formula	space group	system	theory	lowest zone-center optical phonon frequency (negative if imaginary) [cm-1]
ZrAl2	P6/mmm, #191	uniaxial ε_[1-100] = -4.5%, ε⊥ = 0	vdW-DF3-opt2	139.1
GeSi5C5Sn	P3m1	-	r2SCAN	77.56
Na2In2SeTe3	C2, #5	-	optPBE-vdW	31.86
Ga3AlPAs3	Pmm2, #25	-	r2SCAN	73.13